Simulation summary

FeCoGaAl [P4mm], Si substituting for Ga, 1 in 8 / DFT-PBE / substitutional energy -0.88 eV
Cd8Zn3HgS2Se10 [P1], Sb substituting for Se (site 4 of 10), 1 in 10 / RPBE (remark: doubtful: it includes the strain energy of another functional's geometry) / substitutional energy 2.03 eV
InSc4YN6 [No. 8], Sn(Sc) center (site 3 of 4), 1 of 8 replaced / PET-OMat-S (machine-learned potential) / substitutional energy 5.15 eV
Mo2SSe2Te [No. 156], Sb(Te) center, 1 of 4 replaced / PBE+D3(BJ) / substitutional energy 0.87 eV